Relaxed structures from a DFT study of Ga on Si's site next to Si on C's site in SiC (P63mc)

They can include metastable forms and reference structures, such as a clean host or a free molecule. Learned potentials proposed many of the starting structures, and made any amorphous part.

A periodic cell (C199GaSi200, net moment 1 μB), relaxed in DD-r2SCAN (15.1% exact exchange):
400
Lattice="15.3472 0 0 -7.6736 13.291 0 0 0 20.0951" pbc="T T T"
Si -1.534 7.973 0
Si 1.534 7.973 0
Si 7.673 7.982 0
Si -3.066 10.633 0.001
Si 0 10.632 0
Si 3.065 10.633 0.001
C 1.661 2.724 1.831
C 13.686 2.724 1.831
Si 7.673 13.26 1.844
C 3.159 0.004 1.886
C 6.165 0.002 1.882
C 9.181 0.002 1.882
C 12.188 0.004 1.886
C 4.632 2.663 1.882
C 7.673 2.664 1.882
C 10.715 2.663 1.882
C 0 5.309 1.884
C 3.091 5.338 1.878
C 6.144 5.322 1.882
C 9.203 5.322 1.882
C 12.256 5.338 1.878
C -1.533 7.97 1.885
C 1.533 7.97 1.885
C 4.598 7.962 1.882
C 7.673 7.981 1.887
C 10.748 7.962 1.882
C -6.107 10.587 1.888
C -3.058 10.628 1.888
C 0 10.629 1.885
C 3.058 10.628 1.888
C 6.106 10.587 1.888
Si 3.102 1.783 2.516
Si 6.151 1.775 2.512
Si 9.195 1.775 2.512
Si 12.244 1.783 2.516
Si 4.615 4.434 2.51
Si 7.673 4.433 2.511
Si 10.732 4.434 2.51
Si -1.57 4.453 2.503
Si 1.57 4.453 2.503
Si -3.071 7.089 2.514
Si 0 7.081 2.512
Si 3.07 7.089 2.514
Si 6.14 7.089 2.513
Si 9.207 7.089 2.513
Si -4.581 9.714 2.517
Si -1.528 9.739 2.514
Si 1.528 9.739 2.514
Si 4.58 9.714 2.517
Si 7.673 9.749 2.529
Si -3.015 12.405 2.515
Si 0 12.402 2.514
Si 3.014 12.405 2.514
Ga 0 2.106 2.64
Si -5.909 12.306 2.621
Si 5.908 12.306 2.621
C 3.072 1.767 4.413
C 6.142 1.77 4.405
C 9.205 1.77 4.405
C 12.274 1.767 4.413
C -1.54 4.422 4.402
C 1.539 4.422 4.402
C 4.606 4.429 4.403
C 7.673 4.43 4.403
C 10.74 4.429 4.403
C -3.069 7.083 4.405
C 0 7.081 4.403
C 3.068 7.083 4.405
C 6.139 7.088 4.405
C 9.208 7.088 4.405
C -4.597 9.736 4.409
C -1.532 9.74 4.405
C 1.532 9.74 4.405
C 4.597 9.736 4.409
C 7.673 9.751 4.419
C -3.056 12.401 4.409
C 0 12.401 4.406
C 3.056 12.401 4.409
C -6.096 12.38 4.478
C 6.096 12.38 4.478
C 0 1.78 4.56
Si 6.145 -0.001 5.031
Si 9.201 -0.001 5.031
Si 4.607 2.657 5.028
Si 7.673 2.658 5.026
Si 10.739 2.657 5.028
Si 0 5.307 5.021
Si 3.07 5.311 5.026
Si 6.14 5.315 5.025
Si 9.207 5.315 5.025
Si 12.276 5.311 5.026
Si -1.533 7.968 5.025
Si 1.533 7.968 5.025
Si 4.601 7.966 5.03
Si 7.673 7.972 5.03
Si 10.746 7.966 5.03
Si -3.063 10.628 5.029
Si 0 10.629 5.027
Si 3.063 10.628 5.029
Si 7.673 13.28 5.044
Si 3.095 0.001 5.059
Si 12.252 0.001 5.059
Si 1.547 2.656 5.068
Si 13.8 2.656 5.068
Si -6.127 10.612 5.06
Si 6.127 10.612 5.06
C 3.08 0.001 6.933
C 6.141 -0.001 6.914
C 9.206 -0.001 6.914
C 12.266 0.001 6.933
C 1.549 2.661 6.943
C 4.608 2.658 6.914
C 7.673 2.658 6.911
C 10.739 2.658 6.914
C 13.798 2.661 6.943
C 0 5.31 6.908
C 3.071 5.313 6.912
C 6.139 5.315 6.91
C 9.207 5.315 6.91
C 12.276 5.313 6.912
C -1.534 7.97 6.909
C 1.534 7.97 6.909
C 4.603 7.97 6.913
C 7.673 7.97 6.914
C 10.743 7.97 6.913
C -3.068 10.63 6.912
C 0 10.63 6.91
C 3.067 10.63 6.912
C 6.136 10.619 6.933
C 9.211 10.619 6.933
C 7.673 13.275 6.93
Si 4.611 0.889 7.55
Si 7.673 0.886 7.541
Si 10.736 0.889 7.55
Si 0 3.542 7.548
Si 6.141 3.544 7.539
Si 9.206 3.544 7.539
Si -1.535 6.198 7.537
Si 1.534 6.198 7.537
Si 4.604 6.199 7.539
Si 7.673 6.199 7.539
Si 10.743 6.199 7.539
Si -3.068 8.857 7.539
Si 0 8.857 7.537
Si 3.068 8.857 7.539
Si 6.138 8.851 7.549
Si 9.209 8.851 7.549
Si -4.601 11.515 7.548
Si -1.534 11.517 7.54
Si 1.533 11.517 7.54
Si 4.6 11.515 7.548
Si 1.536 0.882 7.551
Si 13.81 0.882 7.551
Si 3.078 3.545 7.553
Si 12.269 3.545 7.553
Si 7.673 11.509 7.555
C 1.535 0.883 9.437
C 4.608 0.888 9.436
C 7.673 0.887 9.429
C 10.739 0.888 9.436
C 13.811 0.883 9.437
C 0 3.544 9.435
C 3.075 3.545 9.438
C 6.14 3.544 9.429
C 9.206 3.544 9.429
C 12.272 3.545 9.438
C -1.535 6.201 9.427
C 1.535 6.201 9.427
C 4.605 6.201 9.428
C 7.673 6.2 9.429
C 10.742 6.201 9.429
C -3.069 8.858 9.428
C 0 8.859 9.427
C 3.069 8.858 9.428
C 6.138 8.855 9.435
C 9.208 8.855 9.435
C -4.603 11.516 9.434
C -1.534 11.518 9.428
C 1.534 11.518 9.428
C 4.602 11.516 9.434
C 7.673 11.513 9.44
Si 7.673 2.659 10.049
Si 0 5.316 10.048
Si 6.139 5.316 10.049
Si 9.208 5.316 10.049
Si -1.535 7.973 10.047
Si 1.534 7.973 10.047
Si -3.068 10.63 10.049
Si 0 10.631 10.048
Si 3.067 10.63 10.049
Si 3.072 -0.001 10.051
Si 6.141 0 10.05
Si 9.206 0 10.05
Si 12.275 -0.001 10.051
Si 1.536 2.658 10.05
Si 4.608 2.659 10.054
Si 10.739 2.659 10.054
Si 13.81 2.658 10.05
Si -3.071 5.317 10.051
Si 3.071 5.317 10.051
Si -4.603 7.971 10.05
Si 4.603 7.971 10.05
Si 7.673 7.97 10.053
Si 6.137 10.628 10.053
Si 9.209 10.628 10.053
Si 7.673 13.288 10.053
C 0 0 11.933
C 3.072 0 11.932
C 6.141 0 11.932
C 9.206 0 11.932
C 12.275 0 11.932
C -1.536 2.66 11.932
C 1.536 2.66 11.932
C 4.607 2.659 11.934
C 7.673 2.659 11.932
C 10.74 2.659 11.934
C -3.071 5.319 11.932
C 0 5.319 11.929
C 3.07 5.319 11.932
C 6.139 5.317 11.932
C 9.208 5.317 11.932
C -4.604 7.974 11.932
C -1.535 7.975 11.931
C 1.534 7.975 11.931
C 4.603 7.974 11.932
C 7.673 7.973 11.934
C -6.138 10.631 11.934
C -3.067 10.631 11.93
C 0 10.632 11.932
C 3.067 10.631 11.93
C 6.137 10.631 11.934
Si 0 1.773 12.555
Si 3.071 1.773 12.557
Si 6.14 1.772 12.56
Si 9.207 1.772 12.56
Si 12.275 1.773 12.557
Si -1.535 4.434 12.555
Si 1.535 4.434 12.555
Si 4.604 4.432 12.56
Si 7.673 4.431 12.56
Si 10.742 4.432 12.56
Si -3.069 7.09 12.56
Si 0 7.09 12.559
Si 3.068 7.09 12.56
Si 6.138 7.089 12.561
Si 9.209 7.089 12.561
Si -4.602 9.746 12.557
Si -1.534 9.746 12.56
Si 1.533 9.746 12.56
Si 4.601 9.746 12.557
Si 7.673 9.746 12.559
Si -6.138 12.405 12.556
Si -3.066 12.403 12.556
Si 0 12.404 12.56
Si 3.066 12.403 12.556
Si 6.137 12.405 12.556
C 0 1.776 14.441
C 3.071 1.774 14.443
C 6.14 1.772 14.448
C 9.206 1.772 14.448
C 12.275 1.774 14.443
C -1.535 4.438 14.441
C 1.535 4.438 14.441
C 4.605 4.433 14.448
C 7.673 4.432 14.449
C 10.742 4.433 14.448
C -3.069 7.092 14.448
C 0 7.092 14.449
C 3.069 7.092 14.448
C 6.138 7.091 14.45
C 9.208 7.091 14.45
C -4.6 9.747 14.444
C -1.534 9.747 14.449
C 1.533 9.747 14.449
C 4.6 9.747 14.444
C 7.673 9.748 14.446
C -6.137 12.406 14.443
C -3.064 12.403 14.442
C 0 12.404 14.449
C 3.064 12.403 14.442
C 6.137 12.406 14.443
Si 0 0.003 15.056
Si 3.077 -0.001 15.054
Si 6.14 0 15.068
Si 9.206 0 15.068
Si 12.27 -0.001 15.054
Si -1.536 2.668 15.053
Si 1.536 2.668 15.053
Si 4.606 2.66 15.065
Si 7.673 2.66 15.069
Si 10.74 2.66 15.065
Si -3.07 5.321 15.065
Si 0 5.32 15.066
Si 3.07 5.321 15.065
Si 6.139 5.318 15.069
Si 9.208 5.318 15.069
Si -4.603 7.977 15.069
Si -1.535 7.976 15.07
Si 1.534 7.976 15.07
Si 4.603 7.977 15.069
Si 7.673 7.977 15.069
Si -6.134 10.632 15.057
Si -3.067 10.633 15.068
Si 0 10.633 15.071
Si 3.067 10.633 15.068
Si 6.133 10.632 15.057
C 0 0.006 16.942
C -1.539 2.675 16.928
C 1.539 2.675 16.928
C 4.608 2.661 16.946
C 10.738 2.661 16.946
C -3.072 5.324 16.947
C 3.071 5.324 16.947
C -6.13 10.63 16.935
C 6.129 10.63 16.935
C -4.59 13.289 16.93
C 4.589 13.289 16.93
C 6.141 0.001 16.951
C 9.205 0.001 16.951
C 7.673 2.661 16.951
C 0 5.32 16.95
C 6.14 5.32 16.952
C 9.207 5.32 16.952
C -4.604 7.978 16.952
C -1.535 7.977 16.954
C 1.534 7.977 16.954
C 4.603 7.978 16.952
C 7.673 7.979 16.953
C -3.067 10.634 16.953
C 0 10.634 16.955
C 3.067 10.634 16.953
Si 1.564 0.906 17.527
Si 13.782 0.906 17.527
Si 7.673 11.497 17.534
Si 4.61 0.89 17.576
Si 7.673 0.889 17.58
Si 10.737 0.89 17.576
Si 0 3.547 17.571
Si 6.14 3.548 17.58
Si 9.206 3.548 17.58
Si 3.078 3.554 17.569
Si 12.269 3.554 17.569
Si -1.535 6.204 17.581
Si 1.535 6.204 17.581
Si 4.605 6.207 17.579
Si 7.673 6.207 17.582
Si 10.741 6.207 17.579
Si -3.069 8.863 17.582
Si 0 8.862 17.584
Si 3.068 8.863 17.582
Si 6.137 8.863 17.579
Si 9.21 8.863 17.579
Si -4.602 11.522 17.573
Si -1.534 11.521 17.582
Si 1.533 11.521 17.582
Si 4.601 11.522 17.573
C 1.582 0.916 19.393
C 13.765 0.916 19.393
C 3.086 3.558 19.45
C 12.26 3.558 19.45
C 7.673 11.488 19.41
C 4.612 0.89 19.468
C 7.673 0.891 19.468
C 10.734 0.89 19.468
C 0 3.543 19.465
C 6.143 3.55 19.469
C 9.204 3.55 19.469
C -1.536 6.203 19.472
C 1.535 6.203 19.472
C 4.608 6.209 19.467
C 7.673 6.21 19.472
C 10.738 6.209 19.467
C -3.069 8.862 19.474
C 0 8.861 19.474
C 3.068 8.862 19.474
C 6.137 8.866 19.471
C 9.21 8.866 19.471
C -4.601 11.523 19.469
C -1.533 11.521 19.473
C 1.533 11.521 19.473
C 4.6 11.523 19.469
Si 0 0.029 19.791
Si 3.081 0.003 20.086
Si 6.145 0.003 20.092
Si 9.202 0.003 20.092
Si 12.266 0.003 20.086
Si 1.556 2.674 20.072
Si 4.61 2.664 20.09
Si 7.673 2.663 20.092
Si 10.736 2.664 20.09
Si 13.791 2.674 20.072
Si 0 5.313 20.092
Si 3.077 5.322 20.087
Si 6.141 5.322 20.092
Si 9.206 5.322 20.092
Si 12.27 5.322 20.087
Si -4.604 7.976 20.092
Si 4.603 7.976 20.092
Si -6.133 10.638 20.088
Si 6.132 10.638 20.088

A periodic cell (C199GaSi200, charge -1), relaxed in DD-r2SCAN (15.1% exact exchange):
400
Lattice="15.3472 0 0 -7.6736 13.291 0 0 0 20.0951" pbc="T T T"
Si 6.142 0.003 -0.001
Si 9.204 0.003 -0.001
Si 1.552 2.672 -0.001
Si 4.606 2.662 -0.001
Si 7.673 2.661 -0.001
Si 10.74 2.662 -0.001
Si 13.795 2.672 -0.001
Si 0 5.312 0.005
Si 3.076 5.32 -0.001
Si 12.271 5.32 -0.001
Si -1.535 7.973 0.002
Si 1.534 7.973 0.002
Si 4.604 7.972 -0.001
Si 7.673 7.977 -0.001
Si 10.743 7.972 -0.001
Si -3.069 10.633 0.002
Si 0 10.633 0.002
Si 3.069 10.633 0.002
C 1.669 2.763 1.841
C 13.677 2.763 1.841
Si 0 0.009 1.869
C 3.148 0.001 1.885
C 6.163 0.002 1.882
C 9.184 0.002 1.882
C 12.199 0.001 1.885
C 4.629 2.661 1.884
C 7.673 2.662 1.883
C 10.717 2.661 1.884
C 0 5.321 1.887
C 6.143 5.318 1.882
C 9.204 5.318 1.882
C 3.092 5.35 1.881
C 12.255 5.35 1.881
C -1.534 7.975 1.886
C 1.533 7.975 1.886
C 4.596 7.958 1.882
C 7.673 7.972 1.885
C 10.751 7.958 1.882
C -6.098 10.56 1.885
C -3.06 10.628 1.888
C 0 10.632 1.886
C 3.06 10.628 1.888
C 6.097 10.56 1.885
Si 3.082 1.789 2.512
Si 6.147 1.775 2.511
Si 9.199 1.775 2.511
Si 12.264 1.789 2.512
Si 4.608 4.434 2.509
Si 7.673 4.431 2.51
Si 10.739 4.434 2.509
Si -1.571 4.456 2.502
Si 1.571 4.456 2.502
Si -3.073 7.091 2.513
Si 0 7.085 2.512
Si 3.072 7.091 2.513
Si 6.138 7.086 2.511
Si 9.209 7.086 2.511
Si -4.584 9.707 2.513
Si -1.53 9.743 2.513
Si 1.529 9.743 2.513
Si 4.584 9.707 2.513
Si 7.673 9.743 2.521
Si -3.027 12.409 2.512
Si 0 12.404 2.513
Si 3.027 12.409 2.512
Ga 0 2.054 2.619
Si -5.943 12.288 2.592
Si 5.943 12.288 2.592
C 3.067 1.771 4.413
C 6.14 1.772 4.405
C 9.206 1.772 4.405
C 12.28 1.771 4.413
C -1.542 4.434 4.405
C 1.541 4.434 4.405
C 4.605 4.431 4.403
C 7.673 4.43 4.403
C 10.741 4.431 4.403
C -3.069 7.088 4.406
C 0 7.088 4.404
C 3.069 7.088 4.406
C 6.138 7.088 4.404
C 9.208 7.088 4.404
C -4.598 9.737 4.408
C -1.533 9.744 4.405
C 1.532 9.744 4.405
C 4.598 9.737 4.408
C 7.673 9.749 4.415
C -3.058 12.404 4.408
C 0 12.404 4.406
C 3.058 12.404 4.408
C -6.1 12.381 4.467
C 6.1 12.381 4.467
C 0 1.806 4.581
Si 0 0.008 5.026
Si 3.085 0.003 5.047
Si 6.142 0.001 5.027
Si 9.204 0.001 5.027
Si 12.262 0.003 5.047
Si 4.601 2.657 5.024
Si 7.673 2.658 5.024
Si 10.746 2.657 5.024
Si -3.069 5.315 5.026
Si 0 5.311 5.018
Si 3.068 5.315 5.026
Si 6.138 5.315 5.023
Si 9.208 5.315 5.023
Si -4.602 7.969 5.028
Si -1.534 7.972 5.024
Si 1.533 7.972 5.024
Si 4.601 7.969 5.028
Si 7.673 7.974 5.026
Si -3.066 10.631 5.025
Si 0 10.632 5.025
Si 3.066 10.631 5.025
Si -1.536 2.666 5.065
Si 1.535 2.666 5.065
Si -6.13 10.619 5.052
Si 6.129 10.619 5.052
C 3.078 0.003 6.929
C 6.14 0.001 6.913
C 9.206 0.001 6.913
C 12.268 0.003 6.928
C 1.553 2.668 6.948
C 4.608 2.66 6.914
C 7.673 2.659 6.91
C 10.739 2.66 6.914
C 13.794 2.668 6.948
C 0 5.314 6.91
C 3.073 5.317 6.914
C 6.139 5.316 6.91
C 9.207 5.316 6.91
C 12.274 5.317 6.914
C -1.535 7.973 6.91
C 1.534 7.973 6.91
C 4.604 7.972 6.913
C 7.673 7.971 6.913
C 10.742 7.972 6.913
C -3.069 10.632 6.911
C 0 10.632 6.91
C 3.068 10.632 6.911
C 6.137 10.621 6.931
C 9.21 10.621 6.931
C 7.673 13.278 6.926
Si 1.534 0.887 7.545
Si 4.608 0.89 7.545
Si 7.673 0.887 7.538
Si 10.739 0.89 7.545
Si 13.812 0.887 7.545
Si 0 3.543 7.547
Si 6.14 3.545 7.537
Si 9.207 3.545 7.537
Si -1.535 6.2 7.536
Si 1.535 6.2 7.536
Si 4.604 6.201 7.538
Si 7.673 6.2 7.537
Si 10.742 6.201 7.538
Si -3.069 8.859 7.537
Si 0 8.859 7.536
Si 3.069 8.859 7.537
Si 6.139 8.854 7.546
Si 9.208 8.854 7.546
Si -4.603 11.518 7.543
Si -1.535 11.519 7.537
Si 1.534 11.519 7.537
Si 4.602 11.518 7.543
Si 7.673 11.515 7.549
Si 3.077 3.548 7.553
Si 12.269 3.548 7.553
C 1.535 0.885 9.436
C 4.607 0.889 9.434
C 7.673 0.887 9.429
C 10.74 0.889 9.434
C 13.811 0.885 9.436
C 0 3.546 9.436
C 3.076 3.548 9.441
C 6.14 3.545 9.429
C 9.206 3.545 9.429
C 12.27 3.548 9.441
C -1.536 6.202 9.428
C 1.535 6.202 9.428
C 4.605 6.202 9.429
C 7.673 6.201 9.428
C 10.741 6.202 9.429
C -3.07 8.86 9.428
C 0 8.86 9.427
C 3.069 8.86 9.428
C 6.139 8.856 9.434
C 9.208 8.856 9.434
C -4.603 11.518 9.432
C -1.534 11.519 9.428
C 1.534 11.519 9.428
C 4.603 11.518 9.432
C 7.673 11.515 9.437
Si 0 -0.001 10.05
Si 3.07 0.001 10.049
Si 6.14 0.001 10.049
Si 9.207 0.001 10.049
Si 12.276 0.001 10.049
Si 1.536 2.659 10.049
Si 7.673 2.659 10.048
Si 13.81 2.659 10.049
Si 0 5.317 10.048
Si 6.139 5.316 10.048
Si 9.207 5.316 10.048
Si -4.604 7.973 10.049
Si -1.535 7.974 10.047
Si 1.534 7.974 10.047
Si 4.604 7.973 10.049
Si -3.069 10.632 10.047
Si 0 10.633 10.047
Si 3.068 10.632 10.047
Si 4.608 2.66 10.053
Si 10.739 2.66 10.053
Si -3.072 5.318 10.051
Si 3.071 5.318 10.051
Si 7.673 7.971 10.051
Si -6.139 10.63 10.05
Si 6.138 10.63 10.05
C 0 0 11.931
C 3.071 0 11.931
C 6.14 0 11.931
C 9.206 0 11.931
C 12.275 0 11.931
C -1.536 2.66 11.932
C 1.536 2.66 11.932
C 4.607 2.659 11.935
C 7.673 2.659 11.932
C 10.74 2.659 11.935
C -3.071 5.319 11.933
C 0 5.319 11.93
C 3.07 5.319 11.933
C 6.139 5.317 11.932
C 9.208 5.317 11.932
C -4.603 7.974 11.931
C -1.534 7.975 11.931
C 1.534 7.975 11.931
C 4.603 7.974 11.931
C 7.673 7.973 11.933
C -6.138 10.631 11.932
C -3.067 10.632 11.93
C 0 10.633 11.931
C 3.067 10.632 11.93
C 6.137 10.631 11.932
Si 0 1.773 12.556
Si 3.07 1.773 12.558
Si 6.14 1.772 12.56
Si 9.207 1.772 12.56
Si 12.276 1.773 12.558
Si -1.535 4.433 12.557
Si 1.534 4.433 12.557
Si 4.604 4.431 12.561
Si 7.673 4.431 12.56
Si 10.742 4.431 12.561
Si -3.069 7.09 12.56
Si 0 7.09 12.56
Si 3.068 7.09 12.56
Si 6.138 7.088 12.56
Si 9.209 7.088 12.56
Si -4.602 9.746 12.557
Si -1.534 9.746 12.56
Si 1.534 9.746 12.56
Si 4.601 9.746 12.557
Si 7.673 9.746 12.557
Si -6.138 12.405 12.556
Si -3.067 12.404 12.557
Si 0 12.404 12.56
Si 3.067 12.404 12.557
Si 6.138 12.405 12.556
C 0 1.775 14.442
C 3.071 1.773 14.444
C 6.14 1.771 14.448
C 9.207 1.771 14.448
C 12.276 1.773 14.444
C -1.535 4.436 14.442
C 1.534 4.436 14.442
C 4.604 4.432 14.448
C 7.673 4.431 14.449
C 10.742 4.432 14.448
C -3.069 7.091 14.448
C 0 7.091 14.449
C 3.068 7.091 14.448
C 6.138 7.089 14.449
C 9.209 7.089 14.449
C -4.599 9.745 14.442
C -1.534 9.747 14.449
C 1.533 9.747 14.449
C 4.599 9.745 14.442
C 7.673 9.746 14.444
C -6.137 12.405 14.442
C -3.065 12.403 14.443
C 0 12.404 14.449
C 3.064 12.403 14.443
C 6.137 12.405 14.442
Si 0 0.001 15.06
Si 6.14 -0.001 15.07
Si 9.207 -0.001 15.07
Si -1.535 2.665 15.058
Si 1.535 2.665 15.058
Si 4.605 2.658 15.067
Si 7.673 2.658 15.07
Si 10.741 2.658 15.067
Si -3.069 5.32 15.068
Si 0 5.319 15.07
Si 3.069 5.32 15.068
Si 6.139 5.317 15.07
Si 9.208 5.317 15.07
Si -4.603 7.975 15.069
Si -1.534 7.975 15.072
Si 1.534 7.975 15.072
Si 4.602 7.975 15.069
Si 7.673 7.976 15.069
Si -6.133 10.63 15.057
Si -3.068 10.632 15.069
Si 0 10.633 15.072
Si 3.067 10.632 15.069
Si 6.133 10.63 15.057
Si -4.599 13.289 15.058
Si 4.598 13.289 15.058
C 0 0.001 16.941
C -1.538 2.672 16.931
C 1.537 2.672 16.931
C 4.607 2.659 16.947
C 10.739 2.659 16.947
C -3.071 5.322 16.947
C 3.07 5.322 16.947
C -6.128 10.626 16.93
C 6.128 10.626 16.93
C -4.592 13.287 16.932
C 4.592 13.287 16.932
C 6.141 0 16.952
C 9.206 0 16.952
C 7.673 2.659 16.952
C 0 5.318 16.952
C 6.139 5.318 16.952
C 9.207 5.318 16.952
C -4.603 7.975 16.951
C -1.535 7.976 16.955
C 1.534 7.976 16.955
C 4.602 7.975 16.951
C 7.673 7.976 16.951
C -3.068 10.633 16.953
C 0 10.633 16.955
C 3.067 10.633 16.953
Si 1.559 0.902 17.54
Si 13.788 0.902 17.54
Si 7.673 11.491 17.536
Si 4.607 0.887 17.58
Si 7.673 0.887 17.582
Si 10.74 0.887 17.58
Si 0 3.544 17.581
Si 6.139 3.545 17.582
Si 9.207 3.545 17.582
Si 3.075 3.551 17.574
Si 12.271 3.551 17.574
Si -1.535 6.202 17.585
Si 1.535 6.202 17.585
Si 4.604 6.204 17.581
Si 7.673 6.204 17.583
Si 10.742 6.204 17.581
Si -3.069 8.861 17.584
Si 0 8.861 17.586
Si 3.069 8.861 17.584
Si 6.137 8.86 17.579
Si 9.21 8.86 17.579
Si -4.604 11.52 17.576
Si -1.535 11.52 17.584
Si 1.534 11.52 17.584
Si 4.604 11.52 17.576
C 1.576 0.91 19.402
C 13.771 0.91 19.402
C 7.673 11.47 19.396
C 4.61 0.888 19.469
C 7.673 0.889 19.469
C 10.736 0.888 19.469
C 0 3.543 19.47
C 6.142 3.547 19.469
C 9.205 3.547 19.469
C 3.084 3.556 19.451
C 12.262 3.556 19.451
C -1.536 6.203 19.473
C 1.535 6.203 19.473
C 4.608 6.205 19.467
C 7.673 6.205 19.471
C 10.739 6.205 19.467
C -3.069 8.861 19.474
C 0 8.861 19.475
C 3.069 8.861 19.474
C 6.136 8.857 19.468
C 9.211 8.857 19.468
C -4.604 11.519 19.469
C -1.534 11.52 19.474
C 1.534 11.52 19.474
C 4.603 11.519 19.469
Si 0 -0.001 19.832
Si 3.073 0.002 20.092
Si 12.274 0.002 20.092
Si 6.14 5.318 20.093
Si 9.207 5.318 20.093
Si -6.137 10.63 20.091
Si 6.137 10.63 20.091
